Computed values

At the PBE+D3(BJ) level, a 2D slab of trigonal NbSSe (#164) (1-layer-thick film) shows an average distance from each atom to its closest neighbor of 2.510 angstrom, a thickness between the outermost atoms of 3.243 angstrom and an a of 3.371 angstrom.